Simulation summary

We ran DFT (PBEsol) on Ta diffusion along the coincidence interface between Rh (111) and the O-terminated (0001) face of α-quartz SiO$_{2}$ (matched at 13:4 surface cells, rotated by 13.9°, SiO2 strained by -1.5% and -1.5%) (remark: the same calculation in r2SCAN missed its lab check; an idealized interface; metastable, as the host can rebuild around the defect) and found that its migration barrier of the Ta interstitial or interstitialcy (along [-101]) is 1.90 eV and its migration barrier of the Ta interstitial or interstitialcy (along [1-21]) is 1.90 eV.